reaction Ru(cyclo[C(CH2CH2)CHCHCHCH])(dmpd)* → Ru(dmpd)* + cyclo[C(CH2CH2)CHCHCHCH]* on Ru(10-11), dmpd: 2,4-dimethylpentadienyl by harmonic transition-state theory on rev-vdW-DF2 (remark: this method missed its lab check on barriers) => log10 of the forward rate constant in s⁻¹ (200 °C) 10.0, log10 of the forward rate constant in s⁻¹ (300 °C) 10.5, log10 of the forward rate constant in s⁻¹ (400 °C) 10.9, log10 of the backward rate constant in s⁻¹ (300 °C, per site at unit coverages) 7.8
the reaction CHC(O)O* → CC(O)O* + H* on Mo(110) by harmonic transition-state theory on rev-vdW-DF2 (remark: this method missed its lab check on barriers) => log10 of the forward rate constant in s⁻¹ (200 °C) 5.7, log10 of the forward rate constant in s⁻¹ (300 °C) 6.9, log10 of the forward rate constant in s⁻¹ (400 °C) 7.7, log10 of the backward rate constant in s⁻¹ (300 °C, per site at unit coverages) 4.5
the reaction cyclo[CH(O)CHCH2CH2CHCH]* → cyclo[CH(O)CHCH2CHCHCH]* + H* on Rh(211) by harmonic transition-state theory on rev-vdW-DF2 (remark: this method missed its lab check on barriers) => log10 of the forward rate constant in s⁻¹ (200 °C) 10.9, log10 of the forward rate constant in s⁻¹ (300 °C) 11.2, log10 of the forward rate constant in s⁻¹ (400 °C) 11.4, log10 of the backward rate constant in s⁻¹ (300 °C, per site at unit coverages) 5.3
reaction Ir(acac)(CO)2* → Ir(acac)(CO)* + CO* on Ir(111), acac: acetylacetonate by harmonic transition-state theory on rev-vdW-DF2 (remark: this method missed its lab check on barriers) => log10 of the forward rate constant in s⁻¹ (200 °C) 7.6, log10 of the forward rate constant in s⁻¹ (300 °C) 8.3, log10 of the forward rate constant in s⁻¹ (400 °C) 8.8, log10 of the backward rate constant in s⁻¹ (300 °C, per site at unit coverages) 7.1, log10 of the reaction probability per collision from the gas (300 °C) 0.0
*Al(CH₃)₂Cl + *CuCl → *Al(CH₃)₂Cl₂ + *Cu on Al-terminated θ-phase CuAl₂(001) by harmonic transition-state theory on RPBE//rev-vdW-DF2 (remark: further bonds break past the saddle) => log10 of the forward rate constant in s⁻¹ (200 °C, per site at unit coverages) 4.4, log10 of the forward rate constant in s⁻¹ (300 °C, per site at unit coverages) 5.7, log10 of the forward rate constant in s⁻¹ (400 °C, per site at unit coverages) 6.6
surface dissociation step CH₃CHCH* + * → CH₃CHC* + H* on Al/Co-terminated CoAl(110) by harmonic transition-state theory on rev-vdW-DF2 (remark: this method missed its lab check on barriers) => log10 of the forward rate constant in s⁻¹ (200 °C) 11.0, log10 of the forward rate constant in s⁻¹ (300 °C) 11.5, log10 of the forward rate constant in s⁻¹ (400 °C) 11.9, log10 of the backward rate constant in s⁻¹ (300 °C, per site at unit coverages) 5.8
MoCl(a) → Mo(a) + Cl(a) dissociation step on the Si-terminated (112) facet of tetragonal MoSi₂ by harmonic transition-state theory on rev-vdW-DF2 (remark: this method missed its lab check on barriers) => log10 of the forward rate constant in s⁻¹ (200 °C) 1.0, log10 of the forward rate constant in s⁻¹ (300 °C) 2.9, log10 of the forward rate constant in s⁻¹ (400 °C) 4.3, log10 of the backward rate constant in s⁻¹ (300 °C, per site at unit coverages) 8.7
dissociation of adsorbed SiBr₂CH₃ into adsorbed SiBrCH₃ and adsorbed Br on the Si-terminated (021) surface of C49-TiSi₂ (indexed with a < c < b) by harmonic transition-state theory on rev-vdW-DF2 (remark: this method missed its lab check on barriers; no saddle, as the path falls straight to the products) => log10 of the forward rate constant in s⁻¹ (200 °C) 10.1, log10 of the forward rate constant in s⁻¹ (300 °C) 10.6, log10 of the forward rate constant in s⁻¹ (400 °C) 11.0, log10 of the backward rate constant in s⁻¹ (300 °C, per site at unit coverages) 4.9
step from cyclo[C(O)CHCHCHCHCHCHCH]* and O* (initial state) to cyclo[C(O)CCHCHCHCHCHCH]* and OH* (final state) on the Cu(111) facet by harmonic transition-state theory on optB88-vdW//rev-vdW-DF2 (remark: the same calculation in rev-vdW-DF2 missed its lab check on barriers) => log10 of the forward rate constant in s⁻¹ (200 °C, per site at unit coverages) 2.8, log10 of the forward rate constant in s⁻¹ (300 °C, per site at unit coverages) 4.7, log10 of the forward rate constant in s⁻¹ (400 °C, per site at unit coverages) 6.0, log10 of the backward rate constant in s⁻¹ (300 °C, per site at unit coverages) 5.8